## amorphous mixed oxide of indium, gallium and zinc in the atomic proportions 3:1:1, In atom (bonded to 6 O; to 5 O without the defect; 3.78 Å from the defect) at an O vacancy (charge +2; the missing O was bonded to 2 In, 1 Ga and 1 Zn; nearest metals Zn at 2.1 Å, In at 2.4 Å, Ga at 2.5 Å, In at 2.7 Å and Zn at 3.3 Å)
r²SCAN results
remark: such values missed their lab check, which had only other elements; a learned potential made the glass; includes a lasting rearrangement of the glass
¹¹⁵In quadrupolar coupling constant C_Q: 100 MHz
asymmetry parameter η of the electric field gradient tensor: 0.10

## adlayer of atomic Si on Si-terminated C49-TiSi2(021) (axes a < c < b), supercell area of 1.36 nm²
optB88-vdW//rev-vdW-DF2 results
remark: not checked against measurements
mean formation energy per adsorbate at 0.7 per nm², against SiH4(g) and H2(g): -0.13 eV
mean formation energy per adsorbate at 3.7 per nm², against SiH4(g) and H2(g): -0.38 eV
mean formation energy per adsorbate at 13.3 per nm², against SiH4(g) and H2(g): -0.09 eV
mean formation energy per adsorbate at 15.5 per nm², against SiH4(g) and H2(g): -0.03 eV

## amorphous InGaZnO4 of low density (5.24 g/cm³), O atom (bonded to 1 In and 2 Ga; 3.10 Å from the defect) at interstitial H (charge +1; as a hydroxyl; nearest metals Ga at 2.4 Å, Ga at 2.5 Å, Ga at 2.5 Å, Ga at 2.6 Å and Zn at 2.8 Å)
r²SCAN results
remark: such values missed their lab check; a learned potential made the glass; the sign means little, as η is near 1
C_Q (e²qQ/h) of ¹⁷O: 4.36 MHz
asymmetry parameter η of the electric field gradient tensor: 0.97

## zinc-blende AlSb, substitutional Ga on the Al site (Ga_Al), neutral charge state, defect density 1×10²⁰ cm⁻³
HSE06 (partly with r2SCAN force constants) + T-matrix and Boltzmann transport results
remark: the same calculation in r2SCAN missed its lab check
average phonon-defect scattering rate at 0.5 THz due to force-constant changes only: 0.00023 ns⁻¹
average phonon-defect scattering rate at 1 THz due to force-constant changes only: 0.0069 ns⁻¹
average phonon-defect scattering rate at 1.5 THz due to force-constant changes only: 0.088 ns⁻¹
average phonon-defect scattering rate at 2 THz due to force-constant changes only: 0.83 ns⁻¹
average phonon-defect scattering rate at 3 THz due to force-constant changes only: 0.72 ns⁻¹

## zinc-blende GaAs [F-43m], interstitial O atom (O_i), q = -2, defect density 1×10²⁰ cm⁻³, without phonon-carrier scattering
r2SCAN + T-matrix and Boltzmann transport results
remark: this method missed its lab check on dopants that give free carriers; the defect's scattering is probably a little low
average phonon-defect scattering rate at 0.5 THz due to force-constant changes only: 0.064 ns⁻¹
average phonon-defect scattering rate at 1 THz due to force-constant changes only: 1.2 ns⁻¹
average phonon-defect scattering rate at 1.5 THz due to force-constant changes only: 9.1 ns⁻¹
average phonon-defect scattering rate at 2 THz due to force-constant changes only: 79 ns⁻¹
average phonon-defect scattering rate at 3 THz due to force-constant changes only: 65 ns⁻¹
average phonon-defect scattering rate at 4 THz due to force-constant changes only: 66 ns⁻¹

## beta-Ga2O3 [C2/m], substitutional Fe on the Ga site (Fe_Ga), octahedral Ga site, charge +2, 3 unpaired electrons
r²SCAN results
iron–oxygen distance for the 2 closest oxygen neighbors: 1.82 Å
longitudinal force constant ΦL(Fe–O) for the 2 O atoms nearest to Fe: 9.4 eV/Å²
3rd shortest Fe–O interatomic distance: 1.85 Å
Fe–O stretching force constant for the 3rd nearest O atom: 7.6 eV/Å²
Fe–O distance (4th nearest O atom): 1.92 Å
Fe–O stretching force constant for the 4th nearest O atom: 4.9 eV/Å²

## m-HfO2, substitutional Ag on the Hf site (Ag_Hf), total magnetic moment 1 μB for q = -2 and 0 μB for q = -3
r²SCAN results
remark: such energies were too low in their lab check
vertical emission energy for radiative capture of an electron by the defect in charge state -2: 1.10 eV
vertical optical ionization energy, electron to the conduction band, initial charge state -3: 3.17 eV

## unsupported 8-cation-layer (110) slab cleaved from ferroelectric o-Hf0.5Zr0.5O2 (Pca21), polar axis: c, ordering: alternate Hf/Zr planes, surface substitution: O → 2 F, count on each face: 1 per 37 Å² cell
r2SCAN+rVV10 results
remark: not checked against measurements
⟨d_bond⟩ in cation layer 1 from the surface (both faces averaged): 2.077 Å
⟨d_bond⟩ in cation layer 2 from the surface (both faces averaged): 2.129 Å
⟨d_bond⟩ in cation layer 3 from the surface (both faces averaged): 2.134 Å
⟨d_bond⟩ in cation layer 4 from the surface (both faces averaged): 2.137 Å

## Cu [Fm-3m], Be on Cu's site at the intrinsic stacking fault on (111)
PBEsol on r2SCAN geometries results
remark: not checked against measurements
ΔE_seg (site adjacent to the fault plane, nearest position, negative = segregation favored): -0.034 eV

## reaction BaI2⁺(g, rearranged) → BaI⁺(g) + I(g)
ωB97M-V//ωB97X-D3(BJ) results
remark: not checked against measurements
0 K dissociation energy: 0.94 eV

## reaction CH3CH* + O* → CH3C* + OH* on the Ru(0001) surface
RPBE//rev-vdW-DF2 results
barrier height from the separately adsorbed reactants: 1.50 eV

## cleavage of hydrogen from surface-bound CH3C(CH)OH, with CH3C(CH)O and H both staying adsorbed, on NiSi2(111) terminated by silicon
optB88-vdW//rev-vdW-DF2 results
remark: the same calculation in rev-vdW-DF2 missed its lab check
Ea from the adsorbed reactant: 0.74 eV

## monoclinic ZrO2 [P21/c], substitutional Pb on the Zr site (Pb_Zr), lowest formation energy configuration for each q
r²SCAN results
remark: not checked against measurements
defect relaxation volume for q = 0: 4.1 Å3
rate of change of formation energy with (001) in-plane biaxial tensile strain at charge 0: -57 meV/%
formation energy change per unit tensile strain under [100] uniaxial stress, defect charge 0: -14 meV/%

## anatase TiO2, diffusion of interstitial In, path: the lowest for long-range travel, charge +3
HSE06 results
remark: not checked against measurements
migration barrier Em: 0.97 eV
ΔVm (> 0 if the migration barrier rises under compression): -6.1 Å3
slope of migration energy vs. tensile biaxial strain in the (001) plane: 90 meV/%
(∂Em/∂ε)_min over orientations, uniaxial stress along [100], tension positive: -92 meV/%
largest (most positive) strain coefficient of the migration energy among orientations, under uniaxial tension along [100]: 164 meV/%

## InGaZnO4 (R3m) with Y on 25% of the Ga sites (3.1×10²¹ cm⁻³), crystal with Ga and Zn in separate layers, periodic array of neutral dopants, at the undoped r2SCAN lattice, no spin-orbit coupling
TASK on r2SCAN geometries results
remark: not checked against measurements
electron–dopant scattering potential (rms matrix element × cell volume) for states 1.12 Å⁻¹ apart and 2.69 eV from the band edge: 77 eV Å³

## MoF6* → MoF5* + F* on Mo(110) precovered with 23.2 B/nm², supercell area of 1.12 nm²
rev-vdW-DF2 results
remark: this method missed its lab check on clean surfaces' barriers; only an estimate, as no saddle converged; the clean surface's value is doubtful
ΔEa,app (covered − clean), with gas-phase reference states: 1.29 eV